Calculated properties

We ran r2SCAN on K2NiFe(CN)6 (Fm-3m) and found that its mean Bader basin volume (K) is 25.8 Å³, its mean Bader basin volume (Ni) is 8.3 Å³, its mean Bader basin volume (Fe) is 7.8 Å³, its mean Bader basin volume (C) is 10.8 Å³ and its mean Bader basin volume (N) is 20.8 Å³.

When Sr2CaPt (Cmcm) is calculated with r2SCAN+rVV10, the mean Bader basin volume (Sr) is 27.3 Å³, the mean Bader basin volume (Ca) is 33.3 Å³ and the mean Bader basin volume (Pt) is 52.7 Å³.

We ran r2SCAN on RbCu2F7 (C2/c) and found that its mean Bader basin volume (Rb) is 24.8 Å³, its mean Bader basin volume (Cu) is 8.1 Å³ and its mean Bader basin volume (F) is 14.4 Å³.

We ran r2SCAN on PuPd2Si2 (I4/mmm) and found that its mean Bader basin volume (Pu) is 20.1 Å³, its mean Bader basin volume (Pd) is 18.1 Å³ and its mean Bader basin volume (Si) is 15.0 Å³.

We ran r2SCAN on Mg2FeCoGe2 (Ibam) and found that its mean Bader basin volume (Mg) is 6.3 Å³, its mean Bader basin volume (Fe) is 14.2 Å³, its mean Bader basin volume (Co) is 14.3 Å³ and its mean Bader basin volume (Ge) is 27.4 Å³.

When Ba2AlPaO6 (Fm-3m) is calculated with r2SCAN, the mean Bader basin volume (Ba) is 21.7 Å³, the mean Bader basin volume (Al) is 3.4 Å³, the mean Bader basin volume (Pa) is 14.8 Å³ and the mean Bader basin volume (O) is 13.3 Å³.

When C11H14N2O4 (P2_1) is calculated with r2SCAN+rVV10, the mean Bader basin volume (C) is 9.2 Å³, the mean Bader basin volume (H) is 4.9 Å³, the mean Bader basin volume (O) is 17.0 Å³ and the mean Bader basin volume (N) is 13.0 Å³.

We ran r2SCAN on CaMg2Ga2 (C2/m) and found that its mean Bader basin volume (Ca) is 16.3 Å³, its mean Bader basin volume (Mg) is 15.2 Å³ and its mean Bader basin volume (Ga) is 35.2 Å³.

When Ca4Y3ScTe8 (R-3m) is calculated with r2SCAN+rVV10, the mean Bader basin volume (Ca) is 14.5 Å³, the mean Bader basin volume (Y) is 17.2 Å³, the mean Bader basin volume (Sc) is 13.5 Å³ and the mean Bader basin volume (Te) is 43.9 Å³.

When Pb3Se2Br2 (C2/m) is calculated with r2SCAN+rVV10, the mean Bader basin volume (Pb) is 26.2 Å³, the mean Bader basin volume (Se) is 35.2 Å³ and the mean Bader basin volume (Br) is 39.6 Å³.

When Ba4LaTa10O30 (Imm2) is calculated with r2SCAN, the mean Bader basin volume (Ba) is 23.4 Å³, the mean Bader basin volume (La) is 16.8 Å³, the mean Bader basin volume (Ta) is 9.1 Å³ and the mean Bader basin volume (O) is 13.9 Å³.

When CsCoScSe3 (Cmcm) is calculated with r2SCAN+rVV10, the mean Bader basin volume (Cs) is 36.1 Å³, the mean Bader basin volume (Co) is 13.4 Å³, the mean Bader basin volume (Sc) is 10.7 Å³ and the mean Bader basin volume (Se) is 33.9 Å³.

We ran r2SCAN on skutterudite LaRu4As12 and found that its mean Bader basin volume (La) is 20.9 Å³, its mean Bader basin volume (Ru) is 16.5 Å³ and its mean Bader basin volume (As) is 18.8 Å³.

When Sr4LaTi5O15 (C2/m) is calculated with r2SCAN+U, the mean Bader basin volume (Sr) is 15.7 Å³, the mean Bader basin volume (La) is 17.6 Å³, the mean Bader basin volume (Ti) is 6.7 Å³ and the mean Bader basin volume (O) is 12.5 Å³.

When C20H22Br2I2N8O4S2 (P-1) is calculated with r2SCAN+rVV10, the mean Bader basin volume (Br) is 41.0 Å³.

We ran r2SCAN on HgBeS2 (Pmn2_1) and found that its mean Bader basin volume (Hg) is 22.8 Å³, its mean Bader basin volume (Be) is 2.1 Å³ and its mean Bader basin volume (S) is 26.1 Å³.

When LaZrSe3 (C2/m) is calculated with r2SCAN+rVV10, the mean Bader basin volume (La) is 21.5 Å³, the mean Bader basin volume (Zr) is 14.5 Å³ and the mean Bader basin volume (Se) is 31.0 Å³.

We ran r2SCAN on FeBeSi (Fdd2) and found that its mean Bader basin volume (Fe) is 13.7 Å³, its mean Bader basin volume (Be) is 1.9 Å³ and its mean Bader basin volume (Si) is 13.1 Å³.

We ran r2SCAN+rVV10 on C24H32N6NiO12 (P-1) and found that its mean Bader basin volume (N) is 12.8 Å³, its mean Bader basin volume (H) is 5.0 Å³, its mean Bader basin volume (Ni) is 8.9 Å³, its mean Bader basin volume (C) is 7.9 Å³ and its mean Bader basin volume (O) is 16.6 Å³.

When Zr3Ni3Sb4 (I-43d) is calculated with r2SCAN, the mean Bader basin volume (Zr) is 14.8 Å³, the mean Bader basin volume (Ni) is 14.9 Å³ and the mean Bader basin volume (Sb) is 24.7 Å³.

We ran r2SCAN on Co8RhSe8 (Fm-3m) and found that its mean Bader basin volume (Co) is 12.1 Å³, its mean Bader basin volume (Rh) is 16.4 Å³ and its mean Bader basin volume (Se) is 21.9 Å³.

When Na6BaBr8 (Fm-3m) is calculated with r2SCAN+rVV10, the mean Bader basin volume (Na) is 9.8 Å³, the mean Bader basin volume (Ba) is 26.3 Å³ and the mean Bader basin volume (Br) is 43.1 Å³.

We ran r2SCAN on Zr3Ag2Zn4 (P-3m1) and found that its mean Bader basin volume (Zr) is 16.4 Å³, its mean Bader basin volume (Ag) is 19.4 Å³ and its mean Bader basin volume (Zn) is 17.4 Å³.

When SrCaSiO4 (P21/m) is calculated with r2SCAN, the mean Bader basin volume (Sr) is 17.2 Å³, the mean Bader basin volume (Ca) is 11.7 Å³, the mean Bader basin volume (Si) is 2.7 Å³ and the mean Bader basin volume (O) is 16.5 Å³.